bare (10-10)-oriented AlN surface, ordered monolayer of the amine C8H19N (R-NH2 → RNH2*, R = octyl), 4.32 molecules/nm², 2 per cell by rev-vdW-DF2 (remark: protons moved, so the layer isn't quite the equation's product) -> number of gauche bonds in the tails 0 per cell, mean number of bonds to the surface 1 per molecule, mean bond length from the molecule's N to the surface's Al 1.83 Å
adsorbate-free Re(0001) surface, ordered monolayer of the carboxylic acid C9H18O2 (R-COOH → RCOO* + ½ H2, R = octyl), 4.36 molecules/nm², 2 per cell by rev-vdW-DF2 -> number of gauche bonds in the tails 0 per cell, mean number of bonds to the surface 2 per molecule, mean bond length from the molecule's O to the surface's Re 2.14 Å
clean rutile GeO$_{2}$(110) slab, ordered monolayer of the carboxylic acid C19H38O2 (R-COOH → RCOO* + H*, R = octadecyl, H* on a surface anion), 4.2 molecules/nm², 3 per cell by rev-vdW-DF2 (remark: sensitive to the slab's thickness) -> number of gauche bonds in the tails 0 per cell, mean number of bonds to the surface 1.33 per molecule, mean bond length from the molecule's O to the surface's Ge 2.00 Å
bare rutile TiO2(110), ordered monolayer of the amine C10H6F17N (R-NH2 → RNH2*, R = 1H,1H,2H,2H-perfluorodecyl), 2.61 molecules per nm², 1 per cell by rev-vdW-DF2 (remark: sensitive to the slab's thickness) -> number of gauche bonds in the tails 0 per cell, mean number of bonds to the surface 1 per molecule, bond length from the molecule's N to the surface's Ti 2.29 Å
adsorbate-free Ta(110) surface, ordered monolayer of the alkyne C12H5F17 (R-C≡CH → RCC* + ½ H2, R = 1H,1H,2H,2H-perfluorodecyl), 3.72 molecules/nm², 2 per cell by rev-vdW-DF2 -> number of gauche bonds in the tails 1 per cell, mean number of bonds to the surface 6 per molecule, mean bond length from the molecule's C to the surface's Ta 2.23 Å
unmodified HfO$_{2}$(001) in the monoclinic phase, ordered monolayer of the thiol C6H5F9S (R-SH → RS* + H*, R = 1H,1H,2H,2H-perfluorohexyl, H* on a surface anion), 2.53 molecules/nm², 2 per cell by rev-vdW-DF2 -> number of gauche bonds in the tails 0 per cell, mean number of bonds to the surface 2 per molecule, mean bond length from the molecule's S to the surface's Hf 2.73 Å
monoclinic ZrO$_{2}$(-111) hydroxylated to 4.5 bridging OH nm⁻², ordered monolayer of the silanetriol C18H40O3Si (O-H* + R-Si(OH)3 → O-Si(OH)2R* + H2O, R = octadecyl), 4.51 molecules/nm², 2 per cell by rev-vdW-DF2 (remark: the silanes aren't cross-linked; includes a rearrangement of the surface) -> number of gauche bonds in the tails 0 per cell, mean number of bonds to the surface 2.5 per molecule, mean bond length from the molecule's Si to the surface's O 1.76 Å, mean bond length from the molecule's O to the surface's Zr 2.27 Å
bare (100)-oriented TiC surface, ordered monolayer of the thiol C10H5F17S (R-SH → RS* + ½ H2, R = 1H,1H,2H,2H-perfluorodecyl), 3.06 molecules/nm², 2 per cell by rev-vdW-DF2 -> number of gauche bonds in the tails 0 per cell, mean number of bonds to the surface 4 per molecule, mean bond length from the molecule's S to the surface's C 1.81 Å, mean bond length from the molecule's S to the surface's Ti 2.81 Å
bare Nb(110), ordered monolayer of the carboxylic acid C11H5F17O2 (R-COOH → RCOO* + ½ H2, R = 1H,1H,2H,2H-perfluorodecyl), 2.61 molecules per nm², 1 per cell by rev-vdW-DF2 (remark: a carboxylate has bent over, and binds through its carbon too) -> number of gauche bonds in the tails 0 per cell, mean number of bonds to the surface 8 per molecule, mean bond length from the molecule's O to the surface's Nb 2.21 Å, mean bond length from the molecule's C to the surface's Nb 2.49 Å
bare (100)-oriented MgO surface, ordered monolayer of the alcohol C8H18O (R-OH → RO* + H*, R = octyl, H* on a surface anion), 3.79 molecules/nm², 1 per cell by rev-vdW-DF2 (remark: protons moved, so the layer isn't quite the equation's product) -> number of gauche bonds in the tails 0 per cell, mean number of bonds to the surface 1 per molecule, bond length from the molecule's O to the surface's Mg 2.20 Å
adsorbate-free Au(111) surface, ordered monolayer of the alcohol C18H38O (R-OH → RO* + ½ H2, R = octadecyl), 4.58 molecules/nm², 1 per cell by rev-vdW-DF2 (remark: without the herringbone reconstruction) -> number of gauche bonds in the tails 0 per cell, mean number of bonds to the surface 2 per molecule, mean bond length from the molecule's O to the surface's Au 2.27 Å
adsorbate-free Ru(10-10) surface, ordered monolayer of the phosphonic acid C4H11O3P (R-PO(OH)2 → RPO3H* + ½ H2, R = butyl), 4.36 molecules/nm², 1 per cell by rev-vdW-DF2 -> number of gauche bonds in the tails 0 per cell, mean number of bonds to the surface 2 per molecule, mean bond length from the molecule's O to the surface's Ru 2.08 Å